DFT results

| Crystal | Symmetry | Method | Formation energy per atom [eV atom⁻¹] |
|---|---|---|---|
| Fe2Ni | Fd-3m | WC | 0.2 |